Simulation summary

formula, space group, experiment, theory, bulk modulus B [GPa]
Cd1 Ga1 N1 O1, "Pca21, No. 29", -, r2SCAN+rVV10, 152
Bi1 S6 Sc3, "Pnma, No. 62", -, r2SCAN+rVV10, 65
Rh1 Si2 Y2, "C2/m, No. 12", -, DFT-r2SCAN, 110
YZnSn2, P4/nmm, -, r2SCAN+rVV10, 70
Ti8NiZn3, P4/mmm, -, DFT-r2SCAN, 128
Hf14ZrVO32, P1, -, DFT-r2SCAN, 203
Ag2 Hg1 Se1 Si1 Te3, "Cm, No. 8", -, r2SCAN+rVV10, 38
Au1 I4 In1, "I-4, No. 82", -, r2SCAN+rVV10, 14
Nb1 Ni2 Sc1 Sn2, "R3m, No. 160", -, DFT-r2SCAN, 129
K2SnBr6, P21/c, K2SnBr6 (phase not stated): bulk modulus = 12.5 GPa, DFT-r2SCAN, 11
SrZnIn2Sn, I4mm, -, r2SCAN+rVV10, 49
Ca3 Li1 O6 Ru1, "R-3c, No. 167", -, DFT-r2SCAN, 114
Fe1 La1 O6 Te1, "P-31c, No. 163", -, DFT-r2SCAN, 140
Cu2 Hf1, "P6/mmm, No. 191", -, DFT-r2SCAN, 141
Au1 Pd15 Sb4, "P4/mmm, No. 123", -, DFT-r2SCAN, 158
ZrTi2O, Cmmm, -, r2SCAN+rVV10, 155